Computed values

r2SCAN shifted to the HSE06 gap predicts that AsBSi2 (space group I-42d, #122) has a calculated absorption onset relative to the band gap of 1.97 eV, an E_onset (direct absorption, α = 10/μm) of 3.69 eV, a direct-transition absorption coefficient α(589 nm) of 0.096 per μm and a limiting efficiency of a 0.5-micrometre-thick solar cell based on the direct absorption spectrum of 1.9 %.